Calculated properties

Within r2SCAN, Na5HgS3 in #15 is found to have an average Na Bader charge of 0.84 e, an average Hg Bader charge of 0.04 e and an average S Bader charge of -1.41 e. Within r2SCAN+rVV10, TlAgCd2Cl8 in #10 is found to have an average Tl Bader charge of 1.40 e, an average Ag Bader charge of 0.65 e, an average Cd Bader charge of 1.23 e and an average Cl Bader charge of -0.56 e. Within r2SCAN, Ag2PtIn in #123 is found to have an average Ag Bader charge of 0.01 e, an average Pt Bader charge of -0.78 e and an average In Bader charge of 0.76 e. Within r2SCAN, ScAg3In in #63 is found to have an average Sc Bader charge of 1.55 e, an average Ag Bader charge of -0.56 e and an average In Bader charge of 0.14 e. Within r2SCAN+rVV10, LaAuSnTe3 in Cmcm is found to have an average La Bader charge of 1.68 e, an average Au Bader charge of -0.48 e, an average Sn Bader charge of 0.81 e and an average Te Bader charge of -0.67 e. Hf2Ni2Sn in P42/mnm was studied in r2SCAN, where its average Hf Bader charge equals 1.52 e, its average Ni Bader charge equals -1.23 e and its average Sn Bader charge equals -0.58 e. Within r2SCAN, ScCoPdZn in F-43m is found to have an average Sc Bader charge of 1.55 e, an average Co Bader charge of -0.45 e, an average Pd Bader charge of -1.14 e and an average Zn Bader charge of 0.03 e. HfTi4Ir5 in #123 was studied in r2SCAN, where its average Hf Bader charge equals 1.60 e, its average Ti Bader charge equals 1.56 e and its average Ir Bader charge equals -1.57 e. Within r2SCAN+rVV10, C4H10N10O8P2Zn3 in #15 is found to have an average Zn Bader charge of 1.35 e, an average C Bader charge of 1.69 e, an average P Bader charge of 3.87 e, an average O Bader charge of -1.52 e, an average N Bader charge of -1.14 e and an average H Bader charge of 0.50 e. Rh4IrPd in P4/mmm was studied in r2SCAN, where its average Rh Bader charge equals 0.04 e, its average Ir Bader charge equals -0.10 e and its average Pd Bader charge equals -0.07 e. Within r2SCAN, Na2YMoO4(PO4) in #73 is found to have an average Na Bader charge of 0.91 e, an average Y Bader charge of 2.32 e, an average Mo Bader charge of 2.71 e, an average P Bader charge of 3.88 e and an average O Bader charge of -1.34 e. Within r2SCAN+rVV10, La3Al2I2 in #12 is found to have an average La Bader charge of 1.24 e, an average Al Bader charge of -1.08 e and an average I Bader charge of -0.78 e. Sr3Ca2Pt2 in C2/c was studied in r2SCAN, where its average Sr Bader charge equals 1.14 e, its average Ca Bader charge equals 1.04 e and its average Pt Bader charge equals -2.75 e. BaZn2AlSi in #107 was studied in r2SCAN, where its average Ba Bader charge equals 1.18 e, its average Zn Bader charge equals -0.33 e, its average Al Bader charge equals 0.64 e and its average Si Bader charge equals -1.16 e. Mg3PdPt2 in #65 was studied in r2SCAN, where its average Mg Bader charge equals 1.61 e, its average Pd Bader charge equals -1.28 e and its average Pt Bader charge equals -1.78 e. CsTlSnSe2 in #12 was studied in r2SCAN+rVV10, where its average Cs Bader charge equals 0.77 e, its average Tl Bader charge equals 0.45 e, its average Sn Bader charge equals 0.71 e and its average Se Bader charge equals -0.96 e. BaMg2Au2Ga2 in #166 was studied in r2SCAN, where its average Ba Bader charge equals 1.26 e, its average Mg Bader charge equals 1.55 e, its average Au Bader charge equals -2.01 e and its average Ga Bader charge equals -0.17 e. Within r2SCAN+rVV10, Fr2PbCl6 in #225 is found to have an average Fr Bader charge of 0.89 e, an average Pb Bader charge of 1.75 e and an average Cl Bader charge of -0.59 e. Ca3LaRhO6 in R-3c was studied in r2SCAN, where its average Ca Bader charge equals 1.58 e, its average La Bader charge equals 1.94 e, its average Rh Bader charge equals 1.18 e and its average O Bader charge equals -1.31 e. Within r2SCAN+U, CrAsO4 in #65 is found to have an average Cr Bader charge of 1.94 e, an average As Bader charge of 2.89 e and an average O Bader charge of -1.21 e. MgHf5N6 in C2/m was studied in r2SCAN, where its average Mg Bader charge equals 1.73 e, its average Hf Bader charge equals 2.09 e and its average N Bader charge equals -2.03 e. Within r2SCAN, ScCu2Zn10 in Fmmm is found to have an average Sc Bader charge of 1.55 e, an average Cu Bader charge of -0.29 e and an average Zn Bader charge of -0.10 e. Within r2SCAN, Fe(N2H4)(PO4) in #56 is found to have an average Fe Bader charge of 1.92 e, an average P Bader charge of 3.88 e, an average O Bader charge of -1.50 e, an average N Bader charge of -0.81 e and an average H Bader charge of 0.46 e. ScNiCuSn in F-43m was studied in r2SCAN, where its average Sc Bader charge equals 1.49 e, its average Ni Bader charge equals -0.77 e, its average Cu Bader charge equals -0.45 e and its average Sn Bader charge equals -0.26 e. CaNpP2 in #166 was studied in r2SCAN, where its average Ca Bader charge equals 1.45 e, its average Np Bader charge equals 1.72 e and its average P Bader charge equals -1.59 e. LaNi3Rh2 in #65 was studied in r2SCAN, where its average La Bader charge equals 1.55 e, its average Ni Bader charge equals -0.14 e and its average Rh Bader charge equals -0.56 e. Within r2SCAN, Y3Mg3CuZnGa in #174 is found to have an average Y Bader charge of 1.50 e, an average Mg Bader charge of 1.26 e, an average Cu Bader charge of -3.16 e, an average Zn Bader charge of -2.41 e and an average Ga Bader charge of -2.70 e. ScMnB4 in #55 was studied in r2SCAN, where its average Sc Bader charge equals 1.68 e, its average Mn Bader charge equals 0.69 e and its average B Bader charge equals -0.59 e. AgSn2GeTe4 in #10 was studied in r2SCAN+rVV10, where its average Ag Bader charge equals 0.20 e, its average Sn Bader charge equals 0.70 e, its average Ge Bader charge equals 0.42 e and its average Te Bader charge equals -0.51 e. Ti2NbSe6 in #12 was studied in r2SCAN+rVV10, where its average Ti Bader charge equals 1.68 e, its average Nb Bader charge equals 1.68 e and its average Se Bader charge equals -0.84 e. Rh5PdZn6 in #65 was studied in r2SCAN, where its average Rh Bader charge equals -0.48 e, its average Pd Bader charge equals -0.43 e and its average Zn Bader charge equals 0.47 e. AgHg2InSe4 in I-42m was studied in r2SCAN+rVV10, where its average Ag Bader charge equals 0.33 e, its average Hg Bader charge equals 0.43 e, its average In Bader charge equals 1.14 e and its average Se Bader charge equals -0.58 e.